Computed values

* oxygen on a monolayer of Mo on Ru on Mo(110): PET-MAD (a learned potential) adsorption energy of oxygen at a coverage of 1/4 ML -5.96 eV, adsorption energy of oxygen on increasing the coverage from 1/4 to 1/2 ML -5.00 eV, adsorption energy of oxygen on increasing the coverage from 1/2 to 1 ML -4.37 eV, out-of-plane O vibration frequency at 1/4 monolayer 485 cm^-1
* oxygen on Rh_ML/Pt(111): PET-MAD (a learned potential) adsorption energy of oxygen at a coverage of 1/4 ML -3.27 eV, adsorption energy of oxygen on increasing the coverage from 1/4 to 1/2 ML -2.96 eV, adsorption energy of oxygen on increasing the coverage from 1/2 to 1 ML -2.17 eV, out-of-plane O vibration frequency at 1/4 monolayer 446 cm^-1
* O adsorbed on monolayer Al on Os/Ir(111): HSE06 (VASP) adsorption energy of oxygen at a coverage of 1/4 ML -4.88 eV, adsorbate-induced work function change at 1/4 ML 0.33 eV
* oxygen on a monolayer of Rh on Ir(111) at +2% strain: BEEF-vdW (VASP) adsorption energy of oxygen at a coverage of 1/4 ML -1.70 eV, adsorbate-induced work function change at 1/4 ML 0.64 eV
* O on 2 ML Al/Pd(111) under +8% strain: PET-MAD (a learned potential) adsorption energy of oxygen at a coverage of 1/4 ML -5.55 eV, adsorption energy of oxygen on increasing the coverage from 1/4 to 1/2 ML -5.85 eV, adsorption energy of oxygen on increasing the coverage from 1/2 to 1 ML -6.44 eV, out-of-plane O vibration frequency at 1/4 monolayer 381 cm^-1
* O on 2 ML Ir/Ni(111) under +4% strain: PET-MAD (a learned potential) adsorption energy of oxygen at a coverage of 1/4 ML -2.86 eV, adsorption energy of oxygen on increasing the coverage from 1/4 to 1/2 ML -1.98 eV, adsorption energy of oxygen on increasing the coverage from 1/2 to 1 ML 0.0311 eV, out-of-plane O vibration frequency at 1/4 monolayer 567 cm^-1
* oxygen on a monolayer of Li on Ag on Mg(0001) at -1.5% strain: PET-MAD (a learned potential) adsorption energy of oxygen at a coverage of 1/4 ML -5.40 eV, adsorption energy of oxygen on increasing the coverage from 1/4 to 1/2 ML -3.66 eV, adsorption energy of oxygen on increasing the coverage from 1/2 to 1 ML -3.39 eV, out-of-plane O vibration frequency at 1/4 monolayer 258 cm^-1
* O/Ir(111) (ε = -4.5%): PET-MAD (a learned potential) adsorption energy of oxygen at a coverage of 1/4 ML -2.61 eV, adsorption energy of oxygen on increasing the coverage from 1/4 to 1/2 ML -2.13 eV, adsorption energy of oxygen on increasing the coverage from 1/2 to 1 ML -0.445 eV, out-of-plane O vibration frequency at 1/4 monolayer 563 cm^-1
* O adlayer on a monolayer Mg film atop Pt on Mo(110) under an imposed strain of +5.8%: PET-MAD (a learned potential) adsorption energy of oxygen at a coverage of 1/4 ML -5.86 eV, adsorption energy of oxygen on increasing the coverage from 1/4 to 1/2 ML -5.72 eV, adsorption energy of oxygen on increasing the coverage from 1/2 to 1 ML -4.32 eV, out-of-plane O vibration frequency at 1/4 monolayer 300 cm^-1
* oxygen on a monolayer of Pd on Au on Nb(110) at +2% strain: PET-MAD (a learned potential) adsorption energy of oxygen at a coverage of 1/4 ML -2.42 eV, adsorption energy of oxygen on increasing the coverage from 1/4 to 1/2 ML -1.67 eV, adsorption energy of oxygen on increasing the coverage from 1/2 to 1 ML -0.962 eV, out-of-plane O vibration frequency at 1/4 monolayer 329 cm^-1
* O on 2 ML Ir/Pd(111) under +6% strain: PET-MAD (a learned potential) adsorption energy of oxygen at a coverage of 1/4 ML -3.51 eV, adsorption energy of oxygen on increasing the coverage from 1/4 to 1/2 ML -2.69 eV, adsorption energy of oxygen on increasing the coverage from 1/2 to 1 ML -1.86 eV, out-of-plane O vibration frequency at 1/4 monolayer 387 cm^-1
* O/Fe(110) (ε = -4.5%): the mean of r2SCAN and BEEF-vdW adsorption energy of oxygen at a coverage of 1/4 ML -3.28 eV, adsorption energy of oxygen on increasing the coverage from 1/4 to 1/2 ML -1.79 eV, adsorption energy of oxygen on increasing the coverage from 1/2 to 1 ML -0.97 eV, adsorbate-induced work function change at 1/4 ML 0.24 eV, swap energy of the two topmost layers of the oxygen-covered surface 0.00 eV per atom
* O/Ru(0001) (ε = +4%): PET-MAD (a learned potential) adsorption energy of oxygen at a coverage of 1/4 ML -3.96 eV, adsorption energy of oxygen on increasing the coverage from 1/4 to 1/2 ML -3.52 eV, adsorption energy of oxygen on increasing the coverage from 1/2 to 1 ML -2.73 eV, out-of-plane O vibration frequency at 1/4 monolayer 484 cm^-1
* oxygen on a monolayer of Cu on Pt on Cu(111) at +9% strain: the mean of r2SCAN and BEEF-vdW adsorption energy of oxygen at a coverage of 1/4 ML -2.14 eV, adsorption energy of oxygen on increasing the coverage from 1/4 to 1/2 ML -1.07 eV, adsorption energy of oxygen on increasing the coverage from 1/2 to 1 ML 0.329 eV, adsorbate-induced work function change at 1/4 ML 0.88 eV, out-of-plane O vibration frequency at 1/4 monolayer 405 cm^-1, swap energy of the two topmost layers of the oxygen-covered surface 0.52 eV per atom
* oxygen on Mg_ML/Ti(0001): PET-MAD (a learned potential) adsorption energy of oxygen at a coverage of 1/4 ML -5.03 eV, adsorption energy of oxygen on increasing the coverage from 1/4 to 1/2 ML -5.02 eV, adsorption energy of oxygen on increasing the coverage from 1/2 to 1 ML -4.07 eV, out-of-plane O vibration frequency at 1/4 monolayer 390 cm^-1
* O* on the Ag(111)-supported Al monolayer with -4.5% applied strain: PET-MAD (a learned potential) adsorption energy of oxygen at a coverage of 1/4 ML -5.27 eV, adsorption energy of oxygen on increasing the coverage from 1/4 to 1/2 ML -5.68 eV, adsorption energy of oxygen on increasing the coverage from 1/2 to 1 ML -6.37 eV, out-of-plane O vibration frequency at 1/4 monolayer 420 cm^-1
* oxygen on Zn(0001) at +4% strain: r2SCAN (our DFT code, four layers) adsorption energy of oxygen at a coverage of 1/4 ML -2.26 eV, adsorption energy of oxygen on increasing the coverage from 1/4 to 1/2 ML -1.98 eV, adsorption energy of oxygen on increasing the coverage from 1/2 to 1 ML 0.437 eV, adsorbate-induced work function change at 1/4 ML 0.81 eV, out-of-plane O vibration frequency at 1/4 monolayer 365 cm^-1
* O adlayer on a monolayer Ag film atop Pt on Au(111) under an imposed strain of -2%: PET-MAD (a learned potential) adsorption energy of oxygen at a coverage of 1/4 ML -1.29 eV, adsorption energy of oxygen on increasing the coverage from 1/4 to 1/2 ML -0.141 eV, adsorption energy of oxygen on increasing the coverage from 1/2 to 1 ML 1.04 eV, out-of-plane O vibration frequency at 1/4 monolayer 407 cm^-1
* O* on the Cu(111)-supported Ni monolayer with +7.5% applied strain: r2SCAN (VASP) adsorption energy of oxygen at a coverage of 1/4 ML -3.25 eV, adsorbate-induced work function change at 1/4 ML 0.54 eV
* O adlayer on a monolayer Ta film atop W on Mo(110) under an imposed strain of +2%: the mean of r2SCAN and BEEF-vdW adsorption energy of oxygen at a coverage of 1/4 ML -4.92 eV, adsorbate-induced work function change at 1/4 ML -0.14 eV, swap energy of the two topmost layers of the oxygen-covered surface 0.39 eV per atom
* O/Al(111) (ε = +10.8%): BEEF-vdW (VASP, free layers: 2, k points: 12, layers: 4) adsorption energy of oxygen at a coverage of 1/4 ML -4.23 eV, adsorption energy of oxygen on increasing the coverage from 1/4 to 1/2 ML -4.69 eV
* O on Ru–Pd–Ru(0001) under +9% strain: PET-MAD (a learned potential) adsorption energy of oxygen at a coverage of 1/4 ML -4.97 eV, adsorption energy of oxygen on increasing the coverage from 1/4 to 1/2 ML -3.88 eV, adsorption energy of oxygen on increasing the coverage from 1/2 to 1 ML -3.19 eV, out-of-plane O vibration frequency at 1/4 monolayer 342 cm^-1
* rhodium (111) surface with adsorbed O atoms: HSE06 (VASP) adsorption energy of oxygen at a coverage of 1/4 ML -1.64 eV, adsorption energy of oxygen on increasing the coverage from 1/4 to 1/2 ML -1.43 eV, adsorbate-induced work function change at 1/4 ML 1.08 eV
* O/Ni(111) (ε = +4%): r2SCAN (our DFT code, four layers) adsorption energy of oxygen at a coverage of 1/4 ML -2.79 eV, adsorbate-induced work function change at 1/4 ML 0.85 eV
* O/Nb(110) (ε = +1%): PET-MAD (a learned potential) adsorption energy of oxygen at a coverage of 1/4 ML -5.86 eV, adsorption energy of oxygen on increasing the coverage from 1/4 to 1/2 ML -5.71 eV, adsorption energy of oxygen on increasing the coverage from 1/2 to 1 ML -5.20 eV, out-of-plane O vibration frequency at 1/4 monolayer 479 cm^-1
* oxygen on Fe_ML/Mo(110): r2SCAN (VASP) adsorption energy of oxygen at a coverage of 1/4 ML -3.65 eV, adsorption energy of oxygen on increasing the coverage from 1/4 to 1/2 ML -2.79 eV, adsorption energy of oxygen on increasing the coverage from 1/2 to 1 ML -2.00 eV, out-of-plane O vibration frequency at 1/4 monolayer 438 cm^-1
* O* on the Ru(0001)-supported Ti monolayer with +3% applied strain: PET-MAD (a learned potential) adsorption energy of oxygen at a coverage of 1/4 ML -6.70 eV, adsorption energy of oxygen on increasing the coverage from 1/4 to 1/2 ML -6.60 eV, adsorption energy of oxygen on increasing the coverage from 1/2 to 1 ML -6.01 eV, out-of-plane O vibration frequency at 1/4 monolayer 513 cm^-1
* O on 2 ML Re/W(110): PET-MAD (a learned potential) adsorption energy of oxygen at a coverage of 1/4 ML -4.86 eV, adsorption energy of oxygen on increasing the coverage from 1/4 to 1/2 ML -4.52 eV, adsorption energy of oxygen on increasing the coverage from 1/2 to 1 ML -3.77 eV, out-of-plane O vibration frequency at 1/4 monolayer 524 cm^-1
* oxygen on a monolayer of Rh on Os(0001): r2SCAN (our DFT code) adsorption energy of oxygen at a coverage of 1/4 ML -1.98 eV, adsorption energy of oxygen on increasing the coverage from 1/4 to 1/2 ML -1.48 eV, adsorption energy of oxygen on increasing the coverage from 1/2 to 1 ML -0.542 eV, adsorbate-induced work function change at 1/4 ML 0.59 eV, out-of-plane O vibration frequency at 1/4 monolayer 440 cm^-1
* magnesium (0001) surface with adsorbed O atoms: PET-MAD (a learned potential) adsorption energy of oxygen at a coverage of 1/4 ML -5.59 eV, adsorption energy of oxygen on increasing the coverage from 1/4 to 1/2 ML -5.83 eV, adsorption energy of oxygen on increasing the coverage from 1/2 to 1 ML -5.87 eV, out-of-plane O vibration frequency at 1/4 monolayer 268 cm^-1
* oxygen on Ag(111) at -1% strain: BEEF-vdW (Quantum ESPRESSO) adsorption energy of oxygen at a coverage of 1/4 ML -0.189 eV, adsorbate-induced work function change at 1/4 ML 1.21 eV
* oxygen on Li_ML/Ti(0001): PET-MAD (a learned potential) adsorption energy of oxygen at a coverage of 1/4 ML -7.05 eV, adsorption energy of oxygen on increasing the coverage from 1/4 to 1/2 ML -7.19 eV, adsorption energy of oxygen on increasing the coverage from 1/2 to 1 ML -7.01 eV, out-of-plane O vibration frequency at 1/4 monolayer 372 cm^-1